First-principles data

* KSrAg2Sb2 (P-3m1): r2SCAN line resistivity at 8 nm linewidth and 300 K (square cross-section, r2SCAN) 26.1 μΩ·cm
* Cs4Cu2Cd5S8 (Pban): r2SCAN modulus of elasticity in shear 11 GPa, elastic modulus (E) 29 GPa
* Cu<sub>4</sub>Si<sub>2</sub>SeS<sub>5</sub> (Cm, #8): r2SCAN bulk modulus B 85 GPa
* copper(II) tantalate (CuTa<sub>2</sub>O<sub>6</sub>) (Pbcn, #60): r²SCAN+U density 8.51 g/cm³, formation energy ΔE<sub>cp</sub> relative to the most competing phases 18 meV atom⁻¹
* Sn<sub>2</sub>CaAs<sub>2</sub>(0001) surface (R-3m, #166): r2SCAN ionization potential 3.75 eV
* Mn2TiO6 (P42/mnm): r²SCAN+U density 4.85 g/cm³, formation energy ΔE<sub>cp</sub> relative to the most competing phases 15 meV atom⁻¹
* ZnCdSiTe<sub>4</sub> (I-4, #82): r²SCAN+rVV10 theoretical bandgap energy 1.78 eV
* silicon disulfide (SiS<sub>2</sub>) (P4<sub>2</sub>/nmc, #137): HSE06 heat of formation -0.66 eV atom⁻¹ [measured: SiS2 (Ibam): formation enthalpy = -250.6 kJ/mol (298 K)]
* Tc<sub>2</sub>PaY<sub>2</sub> (C2/c, #15): isotropic Eliashberg theory in r²SCAN T<sub>c</sub> (iso. Eliashberg, r2SCAN) 0.9 K
* LiAl2NbN4 (P21): HSE06 theoretical smallest direct band-gap energy E<sub>g</sub>,dir 3.46 eV
* scandium(III) sulfide (Sc<sub>2</sub>S<sub>3</sub>) (C2/m, #12): r2SCAN heat of formation -2.12 eV atom⁻¹ [measured: Sc2S3 (Fddd): formation enthalpy = -1171.5 kJ/mol (298 K)]
* BeMgO<sub>2</sub>(101) surface (I-42d, #122): r²SCAN+rVV10 surface energy per unit area 1.81 J m⁻²
* Zr<sub>2</sub>CN (C2/m, #12): r2SCAN redness minus yellowness (a* − b*) 16
* YTlO<sub>2</sub> (R-3m, #166), temperature: 300, carriers: electrons, doping: 19: strained cells' stresses (r²SCAN+rVV10) longitudinal modulus used as AMSET input 156 GPa
* MoTaCuO<sub>6</sub> (P2<sub>1</sub>, #4): r2SCAN (remark: without LO-TO splitting) maximum zone-center phonon frequency (no LO-TO splitting) 923 cm-1
* CsRu(CN)3 (I-43m): r2SCAN ion-clamped dielectric constant (r²SCAN) 3.92